With HSE06@PBE, we obtain for a 2D slab of Sn$_2$Pt$_2$S$_7$Se (Cm) (number of layers: 2) (remark: doubtful) an electron affinity of 4.8 eV.